Calculated properties

compound  space group  case  measured  theory  remark  result
Mo₂ZrN  No. 129  keeping the ZrNb₂N lattice  -  PET-OMAD-S (machine-learned potential)  -  lowest optical phonon at the zone centre (negative if imaginary) 89.68 cm⁻¹
CaLaAsTe  R3m  -  -  DFT (LDA)  -  lowest optical phonon at the zone centre (negative if imaginary) 97.40 cm⁻¹
Ag4Zn2Si2Se3S5  P1  +4.5% uniaxial strain along [100]  -  DFT-r2SCAN  -  lowest optical phonon at the zone centre (negative if imaginary) 34.16 cm⁻¹; mean electronic relative permittivity 6.219; long-wavelength refractive index (mean over directions) 2.494
SnCl2  C2/m  +2.4% biaxial strain in the (100) plane  -  r²SCAN+rVV10  -  lowest optical phonon at the zone centre (negative if imaginary) -61.33 cm⁻¹
AuO₂F₆  No. 2  at 3 GPa  -  CHGNet 0.3.0+D3(BJ) (machine-learned potential)  -  lowest optical phonon at the zone centre (negative if imaginary) 59.24 cm⁻¹
Al₂Pd  No. 225  under biaxial strain of +3.6% in the (001) plane  -  DFT-PBEsol  -  lowest optical phonon at the zone centre (negative if imaginary) 222.6 cm⁻¹
Cd3Mg2S3Se2  R3m  -  -  DFT-PBEsol  -  lowest optical phonon at the zone centre (negative if imaginary) 29.02 cm⁻¹; lattice thermal conductivity across the c axis at 300 K 9.139 W/(m K); mean electronic relative permittivity 5.660; long-wavelength refractive index (mean over directions) 2.379
Pb₂PtNi  No. 164  -  -  DFT-r2SCAN  -  lowest optical phonon at the zone centre (negative if imaginary) 95.52 cm⁻¹
V₂SnBaO₈  No. 164  -  -  BEEF-vdW  -  lowest optical phonon at the zone centre (negative if imaginary) -55.84 cm⁻¹
InAg₂KCl₆  No. 148  -  -  DFT-PBEsol  -  lowest optical phonon at the zone centre (negative if imaginary) 31.76 cm⁻¹; mean electronic relative permittivity 3.112; long-wavelength refractive index (mean over directions) 1.764
Pb₂PtCaO₆  No. 65  at 7.5 GPa  -  DFT-HSE06  -  lowest optical phonon at the zone centre (negative if imaginary) 78.29 cm⁻¹
Al₂MgO₄ spinel  No. 227  -  electronic permittivity = 2.95 (square of refractive index, labelled sodium D line), refractive index = 1.718 (spinel, at 589 nm)  DFT-PBEsol  -  lowest optical phonon at the zone centre (negative if imaginary) 254.2 cm⁻¹; mean electronic relative permittivity 3.116; long-wavelength refractive index (mean over directions) 1.765; birefringence (extraordinary less ordinary index) 0.000
Zr2AuCd  P4mm  -  -  DFT-PBEsol  -  lowest optical phonon at the zone centre (negative if imaginary) 103.9 cm⁻¹; resistivity from phonons at 300 K (in the basal plane) 21.29 μΩ cm; resistivity from phonons at 300 K (along c) 60.07 μΩ cm; electron-phonon coupling constant λ 0.274; electrons' mean free path at 300 K 7.817 nm
CuAu-ordered AlCuSe₂  -  -  -  rVV10  -  lowest optical phonon at the zone centre (negative if imaginary) 17.08 cm⁻¹
In₂CuLiTe₄  No. 121  -  -  PET-OMat-S (machine-learned potential)  -  lowest optical phonon at the zone centre (negative if imaginary) 44.61 cm⁻¹
Cu₃W  No. 221  -  -  CHGNet 0.3.0 (machine-learned potential)  -  lowest optical phonon at the zone centre (negative if imaginary) 109.6 cm⁻¹
MnRu  No. 166  -  -  PET-OMat-S (machine-learned potential)  not the ground state  lowest optical phonon at the zone centre (negative if imaginary) 66.82 cm⁻¹
PtNa₂I₆  No. 148  uniaxial strain ∥ [112̄0]: +3%, transverse dimensions constant  -  PET-OMat-S+D3(BJ) (machine-learned potential)  -  lowest optical phonon at the zone centre (negative if imaginary) 37.65 cm⁻¹
AuCuRb₂C₄  No. 47  at 1 GPa  -  Hartree-Fock+SOC  -  lowest optical phonon at the zone centre (negative if imaginary) 28.52 cm⁻¹
Si6GeCSn4  C2  +1.2% biaxial strain in the (001) plane  -  DFT-r2SCAN  -  lowest optical phonon at the zone centre (negative if imaginary) 72.35 cm⁻¹
HfAu2  I4/mmm  -  -  DFT-PBEsol  -  lowest optical phonon at the zone centre (negative if imaginary) 99.80 cm⁻¹
Ti3RePd2  P4/mmm  -  -  PET-OMat-S (machine-learned potential)  -  lowest optical phonon at the zone centre (negative if imaginary) 74.15 cm⁻¹
Bi₃Zn₂Ba₄P  No. 8  -  -  MACE-MPA-0 (machine-learned potential)  -  lowest optical phonon at the zone centre (negative if imaginary) 38.47 cm⁻¹
ZnHgMg₂S₄  No. 115  -  -  BEEF-vdW  -  lowest optical phonon at the zone centre (negative if imaginary) 32.93 cm⁻¹